DFT results

When the (11-20) surface of Zr2S in P-3m1 (3.5 Å film) is calculated with GGA-PBEsol, the density of states within about 0.2 eV of the Fermi level is 1.755 states/eV per atom.